{"formula": "Sr4Ni4Sb3AsN2", "sg": "P1", "xc": "HSE", "remark": "doubtful: it includes the strain energy of another functional's geometry", "excess enthalpy over a mechanical mixture of C2/m Sr2Ni2As2N and C2/m Sr2Ni2Sb2N [meV/atom]": 9.696}